## Ta (110), bare, full inhibitor layer of aniline (bound by aniline → C6H6N* + ½ H2), 1.23 nm² cell, 2.4 molecules per nm²
r2SCAN+rVV10 results
mean length of the N-Ta bonds to the surface: 2.19 Å
mean length of the C-Ta bonds to the surface: 2.45 Å
mean Bader charge of a molecule's largest adsorbed fragment: -2.37 e
change in the cell's dipole moment from the uninhibited surface (positive if its positive end points outward): 1.31 e Å